{"formula": "CrRu5Si4", "sg": "P4/mmm", "case": "(101) surface, 8.5 Å film", "xc": "r2SCAN", "remark": "not the ground state; doubtful", "average nearest-neighbor distance [Å]": 2.419, "height difference between the highest and lowest nuclei in the film [Å]": 7.753, "minimum distance between any two atoms [Å]": 2.346}
{"formula": "Hf4Ir4Co4ZnIn3", "sg": "P-43m", "xc": "PBEsol", "volume per atom [A^3/atom]": 15.4}
{"formula": "HfZrMoIr (110) surface", "sg": "F-43m", "case": "film thickness 6.9 Å", "xc": "r2SCAN", "vacuum work function [eV]": 4.35}
{"formula": "Ta2NbMoTe8", "sg": "Imm2", "case": "P substituting for Te (site 4 of 4), 12.5% P", "xc": "SOGGA11", "remark": "doubtful: the cells may differ in a second way, such as a distortion that only some of them made, so their differences needn't come from the stated change", "mean density of states in a window of roughly ±0.4 eV centred on EF [states/eV per atom]": 0.561}
{"formula": "Sc4TiN4 (100) surface", "sg": "I4/m", "case": "film thickness 7.0 Å", "xc": "PET-OMat-S (machine-learned potential)", "γ_surf [J/m^2]": 1.69}
{"formula": "LaRu2In2B", "sg": "P4/mmm", "xc": "HSE06", "mean density of states in a window of roughly ±0.4 eV centred on EF [states/eV per atom]": 0.293}
{"formula": "Y2Ru3CoSi4", "sg": "P-4m2", "xc": "r2SCAN", "lattice parameter a [Å]": 4.083, "lattice constant c [Å]": 9.643}
{"formula": "TaVMo (100) surface", "sg": "P4/nmm", "case": "film thickness 7.8 Å", "xc": "r²SCAN+SOC", "vacuum work function [eV]": 3.89}
{"formula": "IrCo14Ni", "sg": "P4/mmm", "case": "substitutional Au on the Co site (site 5 of 5), 1 out of 28", "xc": "PBEsol", "substitutional energy [eV]": 0.76}
{"formula": "Mg2Pd8Zn", "sg": "Cmmm", "case": "substitutional In on the Mg site, 1 out of 6", "xc": "OFR2", "mean density of states in a window of roughly ±0.4 eV centred on EF [states/eV per atom]": 0.736}
{"formula": "La3Y2Sn3", "sg": "P63/mcm", "case": "neutral Y interstitial, 32-atom cell, from the pure elements", "xc": "PET-OMAD-S (machine-learned potential)", "defect formation enthalpy ΔHf [eV]": 0.93}
{"formula": "SrIr2Ge2", "sg": "I4/mmm", "case": "Ru substituting for Ir, 1 in 10", "xc": "optB88-vdW", "mean density of states in a window of roughly ±0.4 eV centred on EF [states/eV per atom]": 0.294}
{"formula": "CaZnO2 (001) surface", "sg": "Pnma", "case": "film thickness 5.3 Å", "xc": "TM", "conduction band minimum below the vacuum level [eV]": 3.17}
{"formula": "K2Mn3S4", "sg": "P2/c", "case": "neutral Mn vacancy defect (site 2 of 2), 36-atom supercell, elemental reference states", "xc": "PET-OMat-S (machine-learned potential)", "remark": "not the ground state", "defect formation enthalpy ΔHf [eV]": 0.60}
{"formula": "K2CdSnS4", "sg": "I-42m", "xc": "PBEsol", "harmonic average of the effective mass of holes over crystal directions [m₀]": 1.080, "modulus of rigidity (Hill average) [GPa]": 14.17, "Hill-averaged Young's modulus [GPa]": 35.88, "elastic stiffness c11 [GPa]": 46.57, "elastic stiffness c12 [GPa]": 11.33}
{"formula": "GdBiO3", "sg": "Cm", "xc": "PBEsol", "lattice parameter a [Å]": 8.846, "b [Å]": 8.630, "lattice constant c [Å]": 4.425}